rev-vdW-DF2 predicts that Ti2Zr2S7Se (P3m1) (on the lattice of Hf2Zr2S7Se) has an energy at which optical absorption first reaches 10 per micrometre of 1.224 eV, a reflectivity R(λ = 589 nm) of 43.13 %, a 589 nm refractive index of 3.346, a 589 nm extinction coefficient of 2.155, a 193 nm refractive index of 1.371 and a 193 nm extinction coefficient of 1.712.
HSE06 hybrid DFT gives aluminum vanadium oxide (AlVO₄) (I4₁/amd) (lattice fixed to that of ScVO₄) an energy at which optical absorption first reaches 10 per micrometre of 4.535 eV, a reflectivity R(λ = 589 nm) of 13.31 %, a 589 nm refractive index of 2.149, a 589 nm extinction coefficient of 0.000, a 193 nm refractive index of 2.358 and a 193 nm extinction coefficient of 0.882.
B3LYP gives chalcopyrite-type ZnSnP₂ (biaxial ε_∥ = -2%, (001) plane) an energy at which optical absorption first reaches 10 per micrometre of 2.784 eV, a reflectivity R(λ = 589 nm) of 30.48 %, a 589 nm refractive index of 3.460, a 589 nm extinction coefficient of 0.125, a 193 nm refractive index of 2.035 and a 193 nm extinction coefficient of 2.943.
HSE06 hybrid DFT predicts that CdPb₃SSe₃ (Amm2) (Amm2-type ordering) has an energy at which optical absorption first reaches 10 per micrometre of 2.025 eV, a reflectivity R(λ = 589 nm) of 43.75 %, a 589 nm refractive index of 4.817, a 589 nm extinction coefficient of 0.646, a 193 nm refractive index of 0.904 and a 193 nm extinction coefficient of 1.554.
r2SCAN meta-GGA predicts that Ag₆Si₂O₇ (P2/c) (uniaxial [010] strain of +3%) has an energy at which optical absorption first reaches 10 per micrometre of 2.210 eV, a reflectivity R(λ = 589 nm) of 18.95 %, a 589 nm refractive index of 2.464, a 589 nm extinction coefficient of 0.403, a 193 nm refractive index of 1.882 and a 193 nm extinction coefficient of 0.947.
DFT-LDA predicts that zincblende MgTe (uniaxial [111] strain of -3%) has an energy at which optical absorption first reaches 10 per micrometre of 3.442 eV, a reflectivity R(λ = 589 nm) of 22.14 %, a 589 nm refractive index of 2.777, a 589 nm extinction coefficient of 0.002, a 193 nm refractive index of 1.451 and a 193 nm extinction coefficient of 2.535.
mBJ gives AuRhO2 (R-3m) (+3.6% shear strain between [1-100] and [0001]) an energy at which optical absorption first reaches 10 per micrometre of 1.917 eV, a reflectivity R(λ = 589 nm) of 36.71 %, a 589 nm refractive index of 3.799, a 589 nm extinction coefficient of 0.990, a 193 nm refractive index of 1.814 and a 193 nm extinction coefficient of 1.048.
HSE06 hybrid DFT gives magnesium lead phosphide (MgPbP₂) (I-42d) (+2.4% [001] uniaxial strain, lateral dimensions fixed) an energy at which optical absorption first reaches 10 per micrometre of 1.939 eV, a reflectivity R(λ = 589 nm) of 38.47 %, a 589 nm refractive index of 4.031, a 589 nm extinction coefficient of 0.946, a 193 nm refractive index of 1.705 and a 193 nm extinction coefficient of 2.323.
DFT (PBEsol) gives potassium sodium yttrium chloride (K₂NaYCl₆) (R-3) (biaxial ε_∥ = +1.5%, (0001) plane) an energy at which optical absorption first reaches 10 per micrometre of 5.372 eV, a reflectivity R(λ = 589 nm) of 7.728 %, a 589 nm refractive index of 1.770, a 589 nm extinction coefficient of 0.000, a 193 nm refractive index of 1.526 and a 193 nm extinction coefficient of 0.419.
DFT (PBEsol) predicts that In2CS (I-42d) (+4.5% uniaxial strain along [110], other dimensions held) has an energy at which optical absorption first reaches 10 per micrometre of 2.080 eV, a reflectivity R(λ = 589 nm) of 30.80 %, a 589 nm refractive index of 3.420, a 589 nm extinction coefficient of 0.484, a 193 nm refractive index of 1.666 and a 193 nm extinction coefficient of 1.867.
HSE06 hybrid DFT predicts that AuSbS2 (Pnma) (at 3 GPa) has an energy at which optical absorption first reaches 10 per micrometre of 2.215 eV, a reflectivity R(λ = 589 nm) of 38.08 %, a 589 nm refractive index of 4.209, a 589 nm extinction coefficient of 0.236, a 193 nm refractive index of 2.040 and a 193 nm extinction coefficient of 1.821.
r2SCAN meta-GGA gives indium gallium aluminum nitride (In₂GaAlN₄) (Amm2) (uniaxial [100] strain of -1%) an energy at which optical absorption first reaches 10 per micrometre of 2.831 eV, a reflectivity R(λ = 589 nm) of 19.44 %, a 589 nm refractive index of 2.540, a 589 nm extinction coefficient of 0.284, a 193 nm refractive index of 2.426 and a 193 nm extinction coefficient of 1.211.
As measured, Si3N4 (amorphous, noncrystalline) has a refractive index of 1.998 (at 1240 nm). DFT (PBEsol) predicts that gamma-Si3N4 (Fd-3m) has an energy at which optical absorption first reaches 10 per micrometre of 5.692 eV, a reflectivity R(λ = 589 nm) of 16.62 %, a 589 nm refractive index of 2.376, a 589 nm extinction coefficient of 0.000, a 193 nm refractive index of 3.129 and a 193 nm extinction coefficient of 0.405.
PBEsol0 predicts that Zr2HfS2Se4 (P3m1) (+1.5% biaxial strain in the (0001) plane, other dimensions held) has an energy at which optical absorption first reaches 10 per micrometre of 2.707 eV, a reflectivity R(λ = 589 nm) of 27.51 %, a 589 nm refractive index of 3.206, a 589 nm extinction coefficient of 0.000, a 193 nm refractive index of 2.601 and a 193 nm extinction coefficient of 1.767.
DFT (PBEsol) predicts that zinc mercury sulfide (ZnHg₂S₃) (Cc) has an energy at which optical absorption first reaches 10 per micrometre of 1.962 eV, a reflectivity R(λ = 589 nm) of 28.56 %, a 589 nm refractive index of 3.185, a 589 nm extinction coefficient of 0.565, a 193 nm refractive index of 2.138 and a 193 nm extinction coefficient of 1.656.
B3PW91 gives PbBPO₅ (P3₁21) (biaxial ε_∥ = -1.2%, (10-10) plane) an energy at which optical absorption first reaches 10 per micrometre of 6.783 eV, a reflectivity R(λ = 589 nm) of 8.189 %, a 589 nm refractive index of 1.802, a 589 nm extinction coefficient of 0.000, a 193 nm refractive index of 2.219 and a 193 nm extinction coefficient of 0.000.